Calculated properties

## cubic BaF2 (110) on a rhombohedral RbTbS2 (10-14) substrate
r2SCAN+rVV10 with HSE06 band edges results
remark: 4f levels left out
valence band offset (film relative to the substrate): -4.30 eV
conduction band offset (film relative to the substrate): 1.41 eV

## Ti(0001) on LiF(110) (rock salt structure)
r2SCAN+rVV10 results
remark: this method failed a lab check: a work of adhesion's change between two substrates
reversible work per unit area to separate the interface into two free surfaces: 1.10 J m-2
work of adhesion (limited to the metal's work of cohesion): 1.10 J m-2
contact angle θ: 123 degrees

## Si0.5Ge0.4375Sn0.0625/Si0.78125Ge0.21875 on Si0.75Ge0.25(001)
HSE06 with spin–orbit coupling results
conduction band offset (second layer relative to the first layer): -0.108 eV
valence band offset (first layer relative to the second layer): 0.413 eV
computed band gap E_g of the first layer: 0.719 eV
computed band gap E_g of the second layer: 1.02 eV

## hexagonal Co (10-10) grown on tetragonal PbClF (001)
r2SCAN+rVV10 results
shortest nearest-neighbour distance across the interface: 2.28 Å
interface dipole Δ: -0.560 eV